* PbGe [I-4m2], on the lattice of PbSn: DFT (PBE) nearest-neighbor distance averaged over all atoms 3.167 Å, average Ge-site bond length (6 nearest neighbors) 3.213 Å
* monoclinic In<sub>2</sub>GeSiO<sub>7</sub> [Cm, #8], +1.5% shear strain between [100] and [010]: DFT (PBEsol) nearest-neighbor distance averaged over all atoms 1.764 Å, shortest O–neighbor distance in the first coordination shell 1.613 Å, longest O–X distance (X = first-shell neighbor) 1.761 Å
* tetragonal HfZr<sub>2</sub>NbO<sub>8</sub> [P-4m2, #115], +3% biaxial strain in the (110) plane, other dimensions held: DFT (PBEsol) nearest-neighbor distance averaged over all atoms 2.064 Å, shortest Zr–neighbor distance in the first coordination shell 2.072 Å, longest Zr–X distance (X = first-shell neighbor) 2.075 Å
* trigonal ordered ZrSe<sub>0.5</sub>Te<sub>1.5</sub> [P3m1, #156], +1.5% shear strain between [11-20] and [0001]: PBE+D3(BJ) nearest-neighbor distance averaged over all atoms 2.817 Å, shortest Zr–neighbor distance in the first coordination shell 2.682 Å, longest Zr–X distance (X = first-shell neighbor) 2.908 Å